Calculated properties

With r2SCAN meta-GGA, we obtain for Y₂Mn₄C₅ (C2/m, #12) (remark: the magnetic order is undecided) a magnetic moment per atom of 0.4 Bohr magnetons per atom. With r2SCAN meta-GGA, we obtain for BaBiAs₂ (C2/m, #12) an E_f of -0.7 eV/atom. Calculations on Sr3VO5 (I-42d) with r2SCAN+U (remark: the magnetic order is undecided) yield a max. atomic moment of 0.79 Bohr magnetons, a magnetization of 0.09 T and an E(lowest non-FM order) − E(FM) of 0.0 meV per magnetic atom. With r2SCAN+U, we obtain for lithiomarsturite (LiCa₂Mn₂Si₅O₁₄(OH)) a bulk modulus B_0 of 101 GPa. With r2SCAN+DMFT at 600 K with a fixed double counting, paramagnetic, we obtain for MnTiN (P4/nmm, #129) (double counting: fixed, bands: r2scan, kelvin: 600) a DMFT spectral gap in the paramagnetic state of 0.0 eV, a maximum persistent local magnetic moment along one axis in the paramagnetic state (DMFT) of 0.88 Bohr magnetons and a maximum DMFT instantaneous local moment √⟨m_z²⟩ of 2.27 Bohr magnetons. Calculations on CoSnNbO₆ (P2₁, #4) with r2SCAN+U+rVV10 yield a magnetic moment per atom of 0.0 Bohr magnetons per atom. Calculations on Mn₇SnO₁₂ (Pa-3, #205) with r2SCAN+U yield a mean atomic volume of 11 Å³/atom. With r2SCAN+U, we obtain for CoHfO3 (P63mc) a mass per unit volume of 8.05 g/cm^3. Calculations on Mg₂NbN₃ (P4₂/mmc, #131) with r2SCAN meta-GGA (remark: the magnetic order is undecided) yield a max. atomic moment of 0.27 Bohr magnetons, a magnetization of 0.06 T, a Fermi-level spin polarization magnitude of 1 % and an E(lowest non-FM order) − E(FM) of 0.0 meV per magnetic atom. Calculations on K₅Ni₄Fe₂O₁₆ (P-3m1, #164) with r2SCAN meta-GGA (remark: the magnetic order is undecided) yield a magnetic moment per atom of 0.0 Bohr magnetons per atom. Calculations on Sr₂TaP₂ (P4/nmm, #129) with r2SCAN meta-GGA yield a magnetic moment per atom of 0.0 Bohr magnetons per atom. With r2SCAN meta-GGA, we obtain for Hf₂Ag₃B₃ (Cmcm, #63) a mean atomic volume of 13 Å³/atom. Calculations on Li2CoSn5 (I212121) with r2SCAN meta-GGA yield a mass per unit volume of 5.93 g/cm^3, a cohesive energy (E_coh) of 3.03 eV/atom and a total density of states (TDOS) at E_F of 0.283 per eV per atom. Calculations on Ni₂PtO₄ (P222₁, #17) with r2SCAN+U yield an E_f of -1.0 eV/atom. Calculations on Cs₂TlNiICl₅ (I4/mmm, #139) with r2SCAN+rVV10 yield a max. atomic moment of 1.46 Bohr magnetons, a magnetization of 0.00 T and an E(lowest non-FM order) − E(FM) of -116.1 meV per magnetic atom. Calculations on Ta₅C₃ (R-3m, #166) with r2SCAN meta-GGA yield a mass per unit volume of 14.86 g/cm^3, an E_hull (compound itself excluded from the hull) of 2 meV per atom, a cohesive energy (E_coh) of 8.53 eV/atom and a total density of states (TDOS) at E_F of 0.25 per eV per atom. Calculations on Cs₂₃Ti₁₂O₃₅ (Cm, #8) with r2SCAN+U (remark: the magnetic order is undecided) yield a max. atomic moment of 0.03 Bohr magnetons and a magnetization of 0.01 T. With r2SCANh, we obtain for TiTa2O7 (C2/m) an E_f of -3.1 eV/atom. With r2SCAN meta-GGA, we obtain for V₂NiSbPo (P-6m2, #187) a stabilization energy of the best altermagnetic state over the best non-altermagnetic state of 0.0 meV per magnetic atom. Calculations on GeSi₂O₂ (C2, #5) with r2SCAN meta-GGA yield a mass per unit volume of 3.13 g/cm^3, an E_hull (compound itself excluded from the hull) of 65 meV per atom and a cohesive energy (E_coh) of 5.53 eV/atom. With r2SCAN meta-GGA, we obtain for Na₂CrTe₂ (Pnnm, #58) a magnetic moment per atom of 0.8 Bohr magnetons per atom. Calculations on Na₁₅Sn₄ReO₁₈F₂ (P-1, #2) with r2SCAN+rVV10 yield a mass per unit volume of 4.66 g/cm^3, an E_hull (compound itself excluded from the hull) of 19 meV per atom and a cohesive energy (E_coh) of 4.35 eV/atom. With DD-r2SCANH, we obtain for magnesium aluminate (I-42d, #122) a computed bandgap energy of 8.1 eV. With r2SCAN+U+rVV10, we obtain for CuSiF₆·4H₂O (P2₁/c, #14) (remark: not an altermagnet, but too close in energy to one to be ranked) a maximum spin polarization of the current over all directions of 0.00 %, a maximum altermagnetic spin splitting of 0.00 eV and an avg. altermagnetic splitting ΔE_avg of 0.000 eV.